Relaxed structures from a DFT study of Nb on Hf's site in a stack of amorphous HfO2 between TiN(001) electrodes with 5.2 more O per nm²

They can include metastable forms and reference structures, such as a clean host or a free molecule. Learned potentials proposed many of the starting structures, and made any amorphous part.

A periodic cell (Hf52N65NbO118Ti65), relaxed in r2SCAN:
301
Lattice="10.79 0 0 0 10.79 0 0.7237 -0.3621 28.615" pbc="T T T"
Ti 3.457 3.939 0
N 2.093 10.21 0.032
Ti 4.333 10.669 0.035
N 3.886 1.909 0.134
Ti 10.079 3.127 0.057
N 9.672 5.209 0.094
N 2.996 6.068 0.118
N 7.2 6.878 0.133
Ti 2.486 8.155 0.068
N 8.849 9.367 0.126
N 6.339 0.254 0.21
N 10.459 1.087 0.234
N 7.98 2.722 0.232
N 1.354 3.54 0.203
N 5.537 4.401 0.187
N 0.511 7.707 0.175
N 4.754 8.57 0.174
Ti 6.382 0.269 2.241
N 8.414 0.652 2.228
Ti 10.447 1.033 2.248
N 1.773 1.483 2.193
Ti 3.896 1.909 2.233
N 5.933 2.314 2.223
Ti 7.97 2.716 2.241
N 10.07 3.146 2.208
N 3.444 3.978 2.181
Ti 5.53 4.374 2.234
N 7.599 4.807 2.204
N 0.942 5.636 2.202
Ti 3.01 6.051 2.229
N 5.106 6.476 2.194
Ti 7.207 6.885 2.242
N 9.243 7.298 2.204
Ti 0.481 7.743 2.226
N 2.595 8.143 2.173
Ti 4.71 8.558 2.212
N 6.777 8.964 2.2
Ti 8.86 9.38 2.227
Ti 2.121 10.215 2.215
N 4.258 10.622 2.18
Ti 1.373 3.541 2.261
Ti 9.659 5.237 2.257
N 0.102 9.792 2.255
Ti 1.775 1.484 4.327
N 3.854 1.901 4.343
Ti 10.071 3.138 4.329
Ti 3.445 3.966 4.313
N 5.515 4.384 4.339
Ti 7.593 4.797 4.349
N 9.662 5.223 4.339
Ti 0.941 5.636 4.336
N 3.022 6.049 4.318
Ti 5.098 6.467 4.346
N 7.175 6.885 4.322
N 0.527 7.717 4.338
Ti 2.612 8.14 4.327
N 4.682 8.55 4.323
Ti 6.75 8.968 4.347
N 8.827 9.38 4.344
N 2.188 10.21 4.322
Ti 4.262 10.627 4.302
N 6.341 0.244 4.363
Ti 8.413 0.661 4.379
N 10.486 1.074 4.361
Ti 5.932 2.307 4.367
N 8 2.727 4.361
N 1.363 3.561 4.354
Ti 9.246 7.306 4.374
Ti 10.895 9.802 4.396
Ti 1.373 3.549 6.441
Ti 5.518 4.335 6.436
Ti 9.674 5.191 6.44
Ti 3.007 6.011 6.41
N 5.098 6.457 6.448
Ti 7.186 6.889 6.414
Ti 0.532 7.726 6.445
Ti 4.68 8.583 6.42
Ti 2.224 10.245 6.441
Ti 6.312 0.25 6.487
N 8.411 0.661 6.516
Ti 10.497 1.104 6.463
N 1.779 1.497 6.495
Ti 3.849 1.897 6.475
N 5.928 2.302 6.509
Ti 8.01 2.708 6.474
N 10.082 3.148 6.482
N 3.442 3.963 6.473
N 7.592 4.8 6.488
N 0.945 5.636 6.484
N 9.249 7.312 6.501
N 2.607 8.134 6.472
N 6.74 8.964 6.507
Ti 8.788 9.41 6.461
N 10.908 9.804 6.511
N 4.267 10.624 6.453
N 3.003 6.015 8.45
N 10.528 1.093 8.538
N 3.83 1.906 8.516
N 7.996 2.734 8.533
N 5.556 4.346 8.531
N 9.648 5.239 8.5
Ti 5.11 6.416 8.514
N 7.179 6.878 8.467
N 4.643 8.538 8.541
N 2.214 10.223 8.507
N 6.326 0.231 8.595
N 1.383 3.57 8.568
Ti 9.2 7.354 8.611
N 0.55 7.754 8.551
Ti 2.653 8.129 8.581
N 8.794 9.383 8.56
Ti 10.941 9.832 8.608
Ti 7.633 4.819 8.676
Ti 0.973 5.621 8.678
Ti 8.431 0.65 8.84
Ti 1.763 1.512 8.835
Ti 5.947 2.298 8.827
Ti 6.663 8.92 8.782
Ti 10.075 3.155 8.895
Ti 3.421 3.961 8.871
Ti 4.231 -0.101 9.019
O 5.021 6.12 10.352
O 0.708 5.873 10.494
O 2.604 7.927 10.516
O 0.288 9.725 10.534
O 8.683 0.794 10.579
O 5.716 2.418 10.622
O 9.986 3.444 10.605
O 7.654 4.928 10.589
O 9.401 7.42 10.572
O 6.393 8.512 10.607
O 4.151 0.203 10.724
O 1.824 1.446 10.722
O 3.682 3.817 10.655
Nb 0.682 7.865 11.214
Hf 5.783 4.422 11.303
Hf 9.643 5.295 11.52
Hf 4.403 7.585 11.593
Hf 3.756 1.991 11.944
Hf 7.959 8.471 11.918
Hf 0.961 0.189 12.094
O 7.298 10.402 12.376
Hf 8.435 1.308 12.493
O 7.334 2.902 12.577
O 10.968 6.747 12.622
O 1.585 9.052 12.59
O 5.567 6.119 12.695
O 9.717 9.043 12.717
O 8.373 6.537 12.8
O 3.045 6.776 12.883
O 10.454 1.438 12.989
O 4.872 3.654 13.014
O 4.539 8.994 12.983
O 2.549 0.77 13.148
O 2.421 3.39 13.054
O 10.111 4.343 13.157
O 4.967 1.155 13.584
O 7.032 8.306 13.75
Hf 3.394 5.097 13.914
Hf 6.095 10.123 14.032
Hf 0.67 3.29 14.101
Hf 9.749 7.529 14.14
Hf 2.837 8.593 14.245
Hf 6.301 2.786 14.411
Hf 6.663 6.326 14.424
O 7.517 1.061 14.47
O 7.401 4.485 14.702
O 1.646 4.935 14.973
O 0.803 7.792 14.954
Hf 3.32 0.944 15.184
O 4.919 5.262 15.227
O 1.872 10.108 15.228
O 4.381 9.851 15.254
O 8.578 6.494 15.541
O 3.208 7.064 15.53
O 9.261 8.917 15.514
O 1.713 2.104 15.575
O 10.162 3.321 15.787
O 10.103 0.669 15.86
O 4.773 2.405 15.86
O 6.836 9.938 16.016
O 6.201 7.331 16.194
Hf 11.015 9.577 16.298
O 7.389 2.716 16.423
Hf 8.719 4.536 16.36
Hf 8.21 0.727 16.532
Hf 1.38 6.477 16.53
Hf 11.164 2.016 17.139
Hf 4.574 6.406 17.091
Hf 7.898 8.226 17.069
O 3.543 0.435 17.193
O 10.502 5.506 17.174
Hf 5.09 9.831 17.31
O 0.635 8.038 17.521
Hf 5.682 2.756 17.679
O 4.047 8.25 17.747
O 0.792 0.079 17.846
O 5.782 4.763 17.841
O 8.998 9.904 17.758
O 6.459 0.794 17.905
O 2.739 5.809 17.878
O 9.363 1.687 18.131
O 8.429 4.317 18.33
O 8.196 6.684 18.301
O 6.524 8.874 18.501
O 1.739 2.236 18.623
Hf 2.645 0.427 19.037
Hf 9.969 5.886 19.099
O 4.527 2.053 19.219
O 10.694 3.94 19.443
O 4.932 6.465 19.382
O 4.56 10.255 19.443
Hf 10.087 10.5 19.425
O 6.823 2.853 19.636
Hf 6.878 5.473 19.593
Hf 8.892 2.859 19.856
O 9.678 8.395 19.871
Hf 6.289 0.67 19.983
Hf 2.923 6.113 20.009
O 0.926 6.551 19.994
O 1.315 9.909 19.976
O 2.95 4.114 20.137
Hf 5.253 8.361 20.247
O 8.32 0.672 20.331
O 10.597 1.518 20.484
Hf 1.286 2.964 20.625
O 8.679 5.069 20.625
O 7.145 7.289 20.588
O 3.067 8.023 20.781
O 2.671 1.341 20.861
Hf 4.465 3.044 21.012
Hf 0.782 8.325 21.081
O 5.669 4.653 21.331
O 6.433 9.762 21.259
Hf 8.491 8.475 21.605
O 10.162 9.908 21.583
O 5.535 1.445 21.74
O 8.914 2.887 21.968
O 0.591 4.315 22.04
O 2.988 5.914 22.137
O 9.882 7.142 22.12
O 5.224 7.42 22.155
Hf 9.583 0.971 22.366
O 3.889 9.995 22.42
O 3.021 3.003 22.543
Hf 9.441 4.992 22.658
Hf 2.734 0.817 22.87
O 0.71 1.408 22.998
O 1.408 8.366 23.025
O 8.143 10.316 22.961
Hf 5.825 -0.147 23.149
Hf 3.48 7.861 23.071
Hf 5.874 5.615 23.162
O 7.736 5.99 23.19
Hf 2.014 4.736 23.465
O 4.244 1.169 24.202
O 10.892 5.744 24.188
O 6.423 3.781 24.26
O 6.835 1.136 24.404
O 9.3 3.886 24.416
O 3.942 4.509 24.405
O 9.451 1.181 24.534
O 6.561 9.211 24.456
O 1.873 -0.035 24.575
O 2.415 6.61 24.616
O 4.968 6.802 24.574
O 9.65 8.831 24.602
O 4.011 9.074 24.696
O 1.222 3.356 24.848
Hf 11.223 7.717 24.763
Hf 4.882 2.833 25.115
Hf 8.304 10.171 25.124
Hf 11.408 1.463 25.22
Hf 7.931 2.627 25.252
Hf 10.502 4.613 25.956
Hf 5.578 8.272 25.954
Hf 3.673 5.777 26.073
Hf 2.948 9.928 26.117
O 1.224 8.829 26.367
O 6.242 2.527 26.576
O 10.174 6.666 26.572
O 10.238 -0.203 26.745
O 8.082 0.981 26.744
O 8.491 4.213 26.738
O 7.503 8.809 26.729
O 2.262 1.05 26.751
O 10.641 2.673 26.805
O 4.034 3.781 26.769
O 1.693 5.244 26.762
O 5.685 6.25 26.801
O 3.588 7.797 26.825
O 4.94 10.144 26.796
Ti 11.347 9.557 28.053
Ti 9.127 0.39 28.227
Ti 6.723 1.905 28.248
Ti 10.004 6.876 28.376
Ti 8.288 4.429 28.527
Ti 2.452 1.15 28.591
Ti 1.675 5.236 28.6
Ti 5.882 6.115 28.597
Ti 7.53 8.614 28.556
